Simulation summary

When ordered Ge0.5Si2.5N4 in R-3m (under biaxial strain of +1.5% in the (0001) plane, other dimensions fixed) is calculated with DFT-PBEsol, the energy relative to the unstrained cell is 8.921 meV/atom and the mean in-plane stress, positive in tension is 11.05 GPa.

When ordered Hf0.25Ti0.25Zr0.5O2 in P-42m ([001] axis strained uniaxially by -1%) is calculated with DFT-PBEsol, the energy relative to the unstrained cell is 1.123 meV/atom and the uniaxial stress, positive in tension is -3.407 GPa.

When C2Hf3N5Zr4 in I4mm (biaxial ε∥ = -0.8%, (001) plane) is calculated with PET-MAD-S 1.6 (machine-learned potential), the energy relative to the unstrained cell is 2.728 meV/atom and the mean in-plane stress, positive in tension is -4.548 GPa.

When alpha-cuprous aluminum tetrachloride ([001] axis strained uniaxially by +0.5%) is calculated with MACE-MPA-0+D3(BJ) (machine-learned potential), the energy relative to the unstrained cell is 0.024 meV/atom and the uniaxial stress, positive in tension is 0.065 GPa.

We ran SevenNet-0 (machine-learned potential) on CaCdO8S2 in Amm2 ([100] axis strained uniaxially by +2.4%) and found that its energy relative to the unstrained cell is 2.350 meV/atom and its uniaxial stress, positive in tension is 2.291 GPa.

When Ti2IrNiSi2 in P21/m (-1.5% uniaxial strain along [001]) is calculated with DFT-PBE, the energy relative to the unstrained cell is 2.565 meV/atom and the uniaxial stress, positive in tension is -3.654 GPa.

We ran r2SCAN+D3(BJ) on a sheet of Ga4TeSeS2 (+4% biaxial strain in its plane) and found that its energy relative to the unstrained cell is 27.03 meV/atom and its mean in-plane stress, positive in tension is 3.293 N/m.

We ran GFN1-xTB (tight binding) on 2H-tungsten diselenide in P63/mmc (biaxial ε∥ = +3%, (0001) plane) and found that its energy relative to the unstrained cell is 20.30 meV/atom and its mean in-plane stress, positive in tension is 5.464 GPa.

When an isolated sheet of Ge2P3Si (+1.5% in-plane biaxial strain) is calculated with DFT-PBE, the energy relative to the unstrained cell is 4.228 meV/atom and the mean in-plane stress, positive in tension is 1.408 N/m.

We ran PET-MAD-S 1.6+D3(BJ) (machine-learned potential) on ordered BeI1.25Br0.75 in P1 (biaxial ε∥ = -0.5%, (001) plane) and found that its energy relative to the unstrained cell is 0.106 meV/atom and its mean in-plane stress, positive in tension is -0.098 GPa.

When AlC2Ta3 MAX phase ([0001] axis strained uniaxially by -1.5%) is calculated with SevenNet-l3i5 (machine-learned potential), the energy relative to the unstrained cell is 1.741 meV/atom and the uniaxial stress, positive in tension is -2.740 GPa.

When CaO2Zn in P-4m2 (under biaxial strain of +1.5% in the (001) plane, other dimensions fixed) is calculated with rigid-ion Morse (force field) (remark: doubtful: it relaxed to a cell whose proportions differ from the given one's by over 8%), the energy relative to the unstrained cell is 6.789 meV/atom and the mean in-plane stress, positive in tension is 5.504 GPa.

When Al2TaNbN4O2 in P1 (-1% biaxial strain in the (001) plane) is calculated with SevenNet-l3i5+D3(BJ) (machine-learned potential), the energy relative to the unstrained cell is 1.345 meV/atom and the mean in-plane stress, positive in tension is -1.286 GPa.

We ran SevenNet-0 (machine-learned potential) on iron digermanide in Fmmm (sheared by +1.5% between the [100] and [001] axes) and found that its energy relative to the unstrained cell is -0.012 meV/atom and its shear stress is -0.026 GPa.

We ran PBE+D3(BJ) on CdI2-type hafnium diselenide (under biaxial strain of -1.5% in the (0001) plane, other dimensions fixed) and found that its energy relative to the unstrained cell is 5.265 meV/atom and its mean in-plane stress, positive in tension is -2.328 GPa.

We ran MACE-MPA-0+D3(BJ) (machine-learned potential) on an isolated sheet of Ge2PtS3Se3 (+2% in-plane biaxial strain) and found that its energy relative to the unstrained cell is 8.807 meV/atom and its mean in-plane stress, positive in tension is 1.880 N/m.

We ran PET-OMat-S (machine-learned potential) on an isolated sheet of ordered MoS1.5Se0.5 (+1.5% uniaxial strain along the shortest lattice vector, other dimensions fixed) and found that its energy relative to the unstrained cell is 2.396 meV/atom and its uniaxial stress, positive in tension is 1.685 N/m.

When Ta3Ti2WN6 in P3 (+1.2% biaxial strain in the (0001) plane) is calculated with CHGNet 0.3.0 (machine-learned potential), the energy relative to the unstrained cell is 6.577 meV/atom and the mean in-plane stress, positive in tension is 2.688 GPa.

We ran MACE-MPA-0 (machine-learned potential) on Ge5Si11 in Pm (-0.5% biaxial strain in the (001) plane) and found that its energy relative to the unstrained cell is 0.629 meV/atom and its mean in-plane stress, positive in tension is -0.950 GPa.

We ran PET-OMat-S (machine-learned potential) on IrCo in R-3m (+1.6% uniaxial strain along [11-20]) (remark: not the ground state) and found that its energy relative to the unstrained cell is 3.795 meV/atom and its uniaxial stress, positive in tension is 5.745 GPa.

We ran DFT-PBEsol on ordered Sc0.6In0.2Al0.2N in I4mm (biaxial ε∥ = +2%, (110) plane) and found that its energy relative to the unstrained cell is 10.01 meV/atom and its mean in-plane stress, positive in tension is 7.122 GPa.

We ran DFT-PBEsol on Co4Fe5Pd in P4/m ([110] axis strained uniaxially by -1.6%) (remark: doubtful) and found that its energy relative to the unstrained cell is -1.431 meV/atom.

We ran EAM (force field) on FeNi6Pt in Cmcm (under biaxial strain of +1.5% in the (010) plane, other dimensions fixed) and found that its energy relative to the unstrained cell is 6.566 meV/atom and its mean in-plane stress, positive in tension is 6.041 GPa.

We ran PET-MAD-S 1.6 (machine-learned potential) on CdHg4InSr2 in R-3m (uniaxially strained by +1.6% along [1-100], zero transverse strain) and found that its energy relative to the unstrained cell is 1.018 meV/atom and its uniaxial stress, positive in tension is 0.727 GPa.

We ran optB88-vdW on Cd6S5Se in P3m1 (biaxial ε∥ = +1.6%, (10-10) plane) and found that its energy relative to the unstrained cell is 2.880 meV/atom and its mean in-plane stress, positive in tension is 1.097 GPa.

We ran PET-OMAD-S (machine-learned potential) on ordered BaZr0.5Ti0.5O3 in Fm-3m ([110] axis strained uniaxially by -0.5%) and found that its energy relative to the unstrained cell is 0.252 meV/atom and its uniaxial stress, positive in tension is -1.214 GPa.

We ran MACE-MPA-0+D3(BJ) (machine-learned potential) on ordered Sn0.125Si0.875C in P3m1 ([0001] axis strained uniaxially by -3%) and found that its energy relative to the unstrained cell is 16.30 meV/atom and its uniaxial stress, positive in tension is -16.20 GPa.

We ran GFN1-xTB (tight binding) on ordered Sn0.1Si0.4Ge0.5 in Cm ([010] axis strained uniaxially by +0.75%) and found that its energy relative to the unstrained cell is 0.372 meV/atom and its uniaxial stress, positive in tension is 0.680 GPa.

We ran PET-OMat-S (machine-learned potential) on ordered FeW0.5Mo0.5O4 in P2 (biaxial ε∥ = +1.6%, (010) plane) and found that its energy relative to the unstrained cell is 3.796 meV/atom and its mean in-plane stress, positive in tension is 3.244 GPa.

We ran PBE+D3(BJ) on antimony selenoiodide in Pnma (under biaxial strain of +2.4% in the (100) plane, other dimensions fixed) and found that its energy relative to the unstrained cell is 5.579 meV/atom and its mean in-plane stress, positive in tension is 1.171 GPa.

When hexagonal CsMgCl3 in P63/mmc (+0.5% biaxial strain in the (0001) plane) is calculated with PBEsol+D3(BJ), the energy relative to the unstrained cell is 0.064 meV/atom and the mean in-plane stress, positive in tension is 0.249 GPa.

When ordered Ge0.25Si0.75O2 in C2 (biaxial ε∥ = +1%, (100) plane) is calculated with DFT (LDA), the energy relative to the unstrained cell is 0.199 meV/atom and the mean in-plane stress, positive in tension is 0.403 GPa.